DFT results

Task: estimate the DD-r²SCAN result for interstitial Ag in monoclinic HfO2 in P21/c (net spin 0 μB at charge +3 and 1 μB at charge +2).
Answer: transition level above valence band (+3/+2) 1.42 eV and transition level below conduction band (+3/+2) 5.16 eV